trigonal potassium rhodium telluride KRhTe₂ in P-3m1, no. 164 by TM → theoretical band gap 0.5 eV
rhombohedral intermetallic BaSrPdAl in R3m, no. 160, (11-20) facet, 6.6 Å film by HSE03 (remark: doubtful: it includes the strain energy of another functional's geometry) → surface energy 0.5 J/m2
calcium carbonate-IIIb in P-1, no. 2, neutral O-site vacancy (site 4 of 6), 40-atom cell, from the pure elements by HSE (remark: doubtful: it includes the strain energy of another functional's geometry) → defect formation energy 4.9 eV
tetragonal intermetallic Ca₂Au₄Zn₃Sn in P-4m2, no. 115, neutral Ca on the Zn site (5-fold site), 30-atom cell, from the pure elements by BEEF-vdW (remark: doubtful: it includes the strain energy of another functional's geometry) → defect formation energy 1.1 eV
tetragonal intermetallic V₅Al₃ in I4/mmm, no. 139 by HISS → theoretical band gap 0.0 eV
cubic vanadium metal (V) in Im-3m, no. 229, (001) facet, 10.4 Å film by GGA-PBEsol → mean distance to the nearest neighbour 2.509 Å, distance between the film's outermost nuclei 8.575 Å, shortest distance between two atoms 2.465 Å
Ta5Ti3C8 in C222, neutral Ti-on-Ta antisite (site 2 of 4), 32-atom cell by r²SCAN → density of states within about 0.4 eV of the Fermi level 0.284 states/eV per atom
tetragonal zirconium tungsten cobalt silicide ZrWCoSi₂ in I-4m2, no. 119, Nb-for-W substitution, 1 in 5 by vdW-DF-cx → density of states within about 0.4 eV of the Fermi level 0.903 states/eV per atom, spin polarisation near the Fermi level -12.48 %, net spin moment of the cell 5.127 μB, largest spin moment on one atom 0.795 μB
tetragonal lithium manganese antimonide LiMnSb in P4/nmm, no. 129, neutral Li on the Mn site, 24-atom cell, from the pure elements by GGA-PBEsol → defect formation energy -0.9 eV
orthorhombic intermetallic MgZrNi₂ in Amm2, no. 38 by HSE (remark: doubtful: it includes the strain energy of another functional's geometry) → energy of formation -0.2 eV/atom
tetragonal ordered Sc₃In₀.₅Ga₀.₅ in P4/mmm, no. 123, Sn-for-Ga substitution, 1 in 4 by r²SCAN → density of states within about 0.4 eV of the Fermi level 1.394 states/eV per atom
full-Heusler LiRhGa₂, Ir-for-Rh substitution, 1 in 8 by HISS → density of states within about 0.4 eV of the Fermi level 0.287 states/eV per atom